Cr$_{3}$N$_{2}$ (11-26) in R-3c by DFT (r2SCAN) => work function 4.00 eV